[r²SCAN] In₃Ga₆As₈Te (Cm, No. 8), near configuration: shortest Te–Te distance = 4.124 angstrom
[r2SCAN+D3(BJ)] Hf₃Ti₃TeS₅Se₆ (P3, No. 143), far configuration: shortest Te–Te distance = 7.096 angstrom
[HSE06+D3] Ga₉TeSe₅S₃ (P3, No. 143), far configuration: shortest Te–Te distance = 6.421 angstrom
[HSE] Cu₄Zn₂Si₂TeSe₇ (Cc, No. 9), pair arrangement: intermediate: shortest Te–Te distance = 5.565 angstrom